DFT-PBEsol predicts that Ag5Cl3I2 [Immm, no. 71] (biaxially strained by +3% in the (001) plane) has a strain-induced change in total energy of 6.538 meV atom⁻¹ and an average in-plane normal stress (+ tensile, − compressive) of 1.543 GPa.

optB88-vdW predicts that γ-P3N5 [Imm2] (-3.6% uniaxial strain along [001]) has a strain-induced change in total energy of 7.544 meV atom⁻¹ and a longitudinal stress in uniaxial tension (+) or compression (−) of -7.413 GPa.